First-principles data

Xe (space group Im-3m, no. 229), 4.5 GPa | DSH | theoretical smallest direct gap 9.412 eV [measured: Xe (solid, Fm-3m) at ambient pressure: band gap 9.32 eV (4.2 K, exciton absorption series limit)]
Rh, +1.2% [111] uniaxial strain | PBEsol+DMFT | theoretical band gap 0.0 eV [measured: unstrained Rh (Fm-3m): band gap 0 eV (a metal, no gap)]
Ti2Cu3 (space group I4/mmm, no. 139) | HISS | density of states within about 0.2 eV of the Fermi level 0.375 states/eV per atom | spin polarisation near the Fermi level -9.96 % | largest spin moment on one atom 0.798 μB
CsLuTe2 (space group P63/mmc) | HSE06 | energy of formation -1.5 eV per atom
Cs2AuBi (space group Cmcm, no. 63) | evGW0@r2SCAN | theoretical smallest direct gap 1.626 eV
AgMn2GaSe4 (space group I-42m, no. 121) | PBEsol (remark: not the ground state) | net moment 1.2 μB per atom
Sc2TaNbN4O2 (space group Pm, no. 6) | PBEsol (remark: doubtful) | mean electron mass 1.35 electron masses
Ta5Mo (space group Cmmm, no. 65), 4 GPa | r²SCAN | density of states within about 0.2 eV of the Fermi level 1.057 states/eV per atom